{"formula": "(101) α-cristobalite SiO2 bearing 4.9 NH2 groups per nm²", "case": "etch step (*O)3SiF + HCl(g) → (*O)2SiClF + *OH (HCl breaking the Si-O back bond), cell area 1.63 nm²", "xc": "HSE06-D3(BJ)//r2SCAN+rVV10 with a CCSD(T) cluster correction", "remark": "r2SCAN+rVV10 missed its lab check on barriers; the surface is metastable, as it has a lower form", "energy of the transition state with respect to the infinitely separated reactants [eV]": 1.27, "reverse activation energy [eV]": 0.47}
{"formula": "non-crystalline ZnSnO3", "case": "reaction Zn-O + H2 → Zn-H + H-O of one molecule with one Zn-O bond, one site chosen for a low-lying TS, bond length 2 Å, attacked Zn neighbors: 4 O, leaving O neighbors: 1 Zn + 2 Sn, angles to the bond: 102°, 117°", "xc": "rev-vdW-DF2 on r2SCAN+rVV10 geometries", "remark": "barely checked against measurements; a learned potential made the glass; other bonds change too; probably about 0.2 eV too low, to judge by coupled cluster on molecules; the search is unsure in glasses with a metal; reducing the cations instead may be far more favourable", "relative TS energy ΔETS (w.r.t. the gas-phase reactant and guest-free glass) [eV]": 0.98, "ETS − E(lowest state of the molecule beside the bond) [eV]": 0.24}
{"formula": "non-crystalline Al3O3N", "case": "reaction Al-O + HBr → Al-Br + H-O of one molecule with one Al-O bond, one representative scissile bond of 1.76 Å making angles of 93° and 137° at O, first shells: 2 O and 2 N around the attacked Al, 3 Al around the leaving O", "xc": "r2SCAN+rVV10", "remark": "barely checked against measurements; a learned potential made the glass; other bonds change too; probably about 0.2 eV too low, to judge by coupled cluster on molecules; the search is unsure in glasses with a metal; the attacked bond doesn't fully break", "relative TS energy ΔETS (w.r.t. the gas-phase reactant and guest-free glass) [eV]": 4.70, "ETS − E(lowest state of the molecule beside the bond) [eV]": 0.19}
{"formula": "hydrogenated amorphous silicon carbide (SiC:H) with 42% H (modelled as Si40C44H60)", "case": "reaction Si-CH3 + H2S → Si-SH + CH4 of one molecule with one Si-CH3 bond, at one 1.86 Å bond picked as typical, with the attacked Si bonded to 4 C, and the leaving C to 3 H and 1 Si at angles of 107°, 113° and 114° to the bond", "xc": "r2SCAN+rVV10", "remark": "barely checked against measurements; the glass is a bond-switching model; probably about 0.2 eV too low, to judge by coupled cluster on molecules; the highest of 2 saddles", "relative TS energy ΔETS (w.r.t. the gas-phase reactant and guest-free glass) [eV]": 2.60, "ETS − E(lowest state of the molecule beside the bond) [eV]": 2.58}
{"formula": "non-crystalline GeSe2", "case": "reaction Ge-Se + HCl → Ge-Cl + H-Se of one molecule with one Ge-Se bond, one representative site, d(Ge–Se) = 2.35 Å, ∠Ge–Se–Ge = 107°, attacked Ge bound to 4 Se, leaving Se to 2 Ge", "xc": "r2SCAN on r2SCAN+rVV10 geometries", "remark": "barely checked against measurements; a learned potential made the glass; probably about 0.2 eV too low, to judge by coupled cluster on molecules; the highest of 2 saddles", "relative TS energy ΔETS (w.r.t. the gas-phase reactant and guest-free glass) [eV]": 1.41, "ETS − E(lowest state of the molecule beside the bond) [eV]": 0.84}
{"formula": "Cl-terminated Si(100)-(2×1), one Cl per dimer atom", "case": "etch step Cl(g) → Cl (on its neighbour Si), with the surface's C-Si (the named bond) parted (the first reaction of Cl• near the C-Si dimer bond of (*Si)2(*SiCl)CCl; C in place of the reacting Si atom), 1.18 nm² supercell", "xc": "r2SCAN+rVV10", "remark": "this method missed its lab check on barriers; another bond may react more easily; semilocal DFT tends to lower or remove radicals' barriers; the etchant has already bound at the start; the saddle may be that of another motion; without the halogen atom's spin-orbit coupling", "ETS − E_separated reactants [eV]": -0.29}
{"formula": "mono-H-terminated Ge(111), one H per top-layer Ge", "case": "etch step (*Ge)GeCl3 + Cl(g) → *Ge• + GeCl4(g) (Cl• breaking the last Ge-Ge back bond; once the site has reacted with 2 HCl), 1.25 nm² supercell", "xc": "r2SCAN+rVV10", "remark": "this method missed its lab check on barriers; a barrierless path may exist; semilocal DFT tends to lower or remove radicals' barriers; without the halogen atom's spin-orbit coupling", "ETS − E_separated reactants [eV]": -0.13}
{"formula": "a-SiCN:H with 21 at.% H (modeled as Si46N32C26H28)", "case": "reaction Si-H + H2 → Si-H + H2 of one molecule with one Si-H bond, search over bonds of this kind, lowest result", "xc": "rev-vdW-DF2 on r2SCAN+rVV10 geometries", "remark": "barely checked against measurements; the glass is a bond-switching model; this glass's gap and easiest reactions may be those of defects; probably about 0.2 eV too low, to judge by coupled cluster on molecules", "relative TS energy ΔETS (w.r.t. the gas-phase reactant and guest-free glass) [eV]": 2.11}